Simulation summary

Ti3C2 (space group #164) by HSE06 hybrid DFT → formation enthalpy -0.9 eV/atom
VRhGe (space group #216) by DFT (PBEsol) → formation enthalpy -0.4 eV/atom
ordered Sn0.5Si1.5GeC (space group #25) by HSE06 hybrid DFT → formation enthalpy 0.4 eV/atom
W2Al2S5O3 (space group #44) by DFT (PBEsol) → formation enthalpy -1.3 eV/atom
GaB3P4 (space group #8) by GAM → formation enthalpy -0.1 eV/atom
AgGaSSe (space group #12) by r²SCAN+rVV10 → formation enthalpy -0.2 eV/atom
Rb2AgBi (space group Cmcm) by HSE06 hybrid DFT → formation enthalpy -0.4 eV/atom
NbWMo2 (space group #123) by PET-OMAD-S (machine-learned potential) → formation enthalpy -0.1 eV/atom